First-principles data

the Ru + Re system (two neutral atoms in free space) (head-on impact, CM-frame energies, lowest electronic state obtained) was studied in scalar-relativistic MP2 (remark: not checked against measurements; lacks spin-orbit coupling, which matters here; less sure, as one determinant describes the pair poorly; far from CCSD(T), as second order isn't enough), where its distance of closest approach (at 1 eV) equals 1.649 Å and its distance of closest approach (at 3 eV) equals 1.608 Å. A Zn atom (bonded to 4 O; 3.03 Å from the defect) at interstitial H (charge -1; as H on metal; nearest metals In at 2.0 Å, In at 2.0 Å, In at 2.3 Å, Zn at 3.0 Å and Zn at 3.0 Å) in In-Ga-Zn oxide (amorphous, 4:2:3 metal atomic ratio) was studied in LAK on r2SCAN geometries (remark: such values missed their lab check; a learned potential made the glass; usually not the lowest form at this charge; includes a lasting rearrangement of the glass), where its quadrupole coupling C_Q of ⁶⁷Zn equals 27.4 MHz. Within rev-vdW-DF2//r2SCAN+rVV10, the reaction O-H* + MoCl5 → O-MoCl4* + HCl at a full inhibitor layer of ethanol (bound by EtOH + OH* → C2H5O* + H2O; 3.4 per nm²), less one molecule per cell, on amorphous MoO₃ surface bearing 4.1 OH groups per square nanometer, a model of the native oxide on Mo metal (A = 1.46 nm² per cell) (remark: not checked against measurements; one patch of a glass that a learned potential made) is found to have a reaction energy (from the separated reactants to the adsorbed products) of -0.79 eV. Within r2SCAN+rVV10, a free-standing (001) film of 4 cation layers cut from polar orthorhombic (Pca21) Hf0.5Zr0.5O2 (polar axis c, Hf and Zr in alternate planes, with 1 × (OH⁻ added on the positive face and H⁺ added on the negative face) per 26 Å² cell) (remark: not checked against measurements; sensitive to the arrangement of H) is found to have a vacuum level at the polarization's positive face minus that at its negative face of 0.05 eV. Within r²SCAN, a Ga atom (neighbours O at 1.89, 1.89, 1.99, 2.04 and 2.06 Å; nearest metal Ga at 2.82 Å; 2.1 Å from the defect) at an O vacancy holding one H (charge 0; as H on metal; the missing O was bonded to 2 Ga and 2 Zn; nearest metals Ga at 1.9 Å, Zn at 2.1 Å, Ga at 2.1 Å, Zn at 3.2 Å and Ga at 3.2 Å) in a-GaZnO (Ga:Zn = 2:1) (remark: not checked against measurements; a learned potential made the glass; this method's Ga and In couplings were 30 to 70% too small in two measured radicals; the isotropic part lacks core polarization; this form is never the stable one in HSE06) is found to have an isotropic ⁶⁹Ga hyperfine coupling of 72.3 MHz, a principal ⁶⁹Ga hyperfine value (smallest in size) of 67.6 MHz, a principal ⁶⁹Ga hyperfine value (middle in size) of 68.3 MHz and a principal ⁶⁹Ga hyperfine value (largest in size) of 80.9 MHz. Within r2SCAN+rVV10, the reaction OH* + phenol → OPh* + H2O on amorphous SiO2 with 4.1 OH per nm² (1.45 nm² cell) (remark: one patch of a glass that a learned potential made; the slab has a lower form) is found to have a length of the new Si-O bond in the product of 1.63 Å. Within r2SCAN+rVV10//rev-vdW-DF2, the reaction Al(CH3CH(CH2)CH3)3* + Ti(N(CH3)2)2Cl2* → Al(CH3CH(CH2)CH3)3Cl* + Ti(N(CH3)2)2Cl* on Al-terminated γ-TiAl(110) (remark: the same calculation in rev-vdW-DF2 missed its lab check; the slab's lower magnetic state isn't used) is found to have an activation barrier from the separately adsorbed reactants of 0.77 eV. Within r2SCAN+rVV10, wz-AlN:Mg,V with 4.17% Mg and 2.08% V as percentages of all cation sites (cell and ions relaxed to zero stress, single Al₄₅Mg₂VN₄₈ SQS cell) is found to have a volume per cation site of 20.95 Å³, a c/a ratio of 1.598 and a mean internal parameter u of 0.3823.